First-principles data

Task: estimate the PBEsol+DMFT at 600 K with a fixed double counting, paramagnetic, from the conductivity under 0.5 eV result for CoFeSi2 [P21, No. 4] (double counting: fixed, bands: pbesol, kelvin: 600, wavelength: 5000).
Answer: plasma energy from the DMFT conductivity integrated up to 0.5 eV 2.54 eV

Q: What does r2SCAN+DMFT at 600 K with no U on the anions, paramagnetic, from the conductivity under 0.5 eV give for O2V [I-4m2, No. 119] (double counting: following, bands: r2scan, kelvin: 600, wavelength: 633)?
A: The plasma energy from the DMFT conductivity integrated up to 0.5 eV is 2.03 eV.

Q: What does r2SCAN+DMFT at 600 K with no U on the anions, paramagnetic, from the conductivity under 0.5 eV give for HfLi2N9V6 [P6322, No. 182]?
A: The plasma energy from the DMFT conductivity integrated up to 0.5 eV is 2.72 eV.

Q: What does r2SCAN+DMFT at 600 K with no U on the anions, paramagnetic, from the conductivity under 0.5 eV give for spinel LiTi2O4 [Fd-3m] (double counting: following, bands: r2scan, kelvin: 600, wavelength: 5000)?
A: The plasma energy from the DMFT conductivity integrated up to 0.5 eV is 2.20 eV.

Q: What does r2SCAN+DMFT at 600 K with no U on the anions and a fixed double counting, paramagnetic, from the conductivity under 0.5 eV give for Co3Ge2Mn3Te4 [P-6m2, No. 187] (double counting: fixed, bands: r2scan, kelvin: 600, wavelength: 5000)?
A: The plasma energy from the DMFT conductivity integrated up to 0.5 eV is 2.85 eV.

Q: What does r2SCAN+DMFT at 600 K with no U on the anions, paramagnetic, from the conductivity under 0.5 eV give for N18Sc12Ti5 [P-1, No. 2] (double counting: following, bands: r2scan, kelvin: 600, wavelength: 5000)?
A: The plasma energy from the DMFT conductivity integrated up to 0.5 eV is 3.11 eV.

Q: What does r2SCAN+DMFT at 600 K with no U on the anions and no 4f levels on trivalent Ce, paramagnetic, from the conductivity under 0.5 eV give for CeN2Ti [Pnma, No. 62] (double counting: following, bands: r2scan, kelvin: 600, wavelength: 5000)?
A: The plasma energy from the DMFT conductivity integrated up to 0.5 eV is 3.07 eV.

Q: What does r2SCAN+DMFT at 600 K with J = 1.3 eV, no U on the anions and a fixed double counting, paramagnetic, from the conductivity under 0.5 eV give for CuMn2Te3 [Imm2, No. 44] (j: 1.3, double counting: fixed, bands: r2scan, kelvin: 600, wavelength: 5000)?
A: The plasma energy from the DMFT conductivity integrated up to 0.5 eV is 2.50 eV.

Q: What does r2SCAN+DMFT at 600 K with no U on the anions and a fixed double counting, paramagnetic, from the conductivity under 0.5 eV give for AsLiMn3Te3 [R3m, No. 160] (double counting: fixed, bands: r2scan, kelvin: 600, wavelength: 5000)?
A: The plasma energy from the DMFT conductivity integrated up to 0.5 eV is 2.09 eV.

Task: estimate the r2SCAN+DMFT at 600 K with no U on the anions and a fixed double counting, paramagnetic, from the conductivity under 0.5 eV result for Mn2NaTe3 [P-3m1, No. 164] (double counting: fixed, bands: r2scan, kelvin: 600, wavelength: 5000).
Answer: plasma energy from the DMFT conductivity integrated up to 0.5 eV 2.40 eV

Q: What does r2SCAN+DMFT at 600 K with no U on the anions, paramagnetic, from the conductivity under 0.5 eV give for Sc7Ti4N12 [C2/m] (double counting: following, bands: r2scan, kelvin: 600, wavelength: 5000)?
A: The plasma energy from the DMFT conductivity integrated up to 0.5 eV is 2.93 eV.

Q: What does r2SCAN+DMFT at 600 K with no U on the anions and a fixed double counting, paramagnetic, from the conductivity under 0.5 eV give for CoFe2S4 [Imma] (double counting: fixed, bands: r2scan, kelvin: 600, wavelength: 5000)?
A: The plasma energy from the DMFT conductivity integrated up to 0.5 eV is 3.23 eV.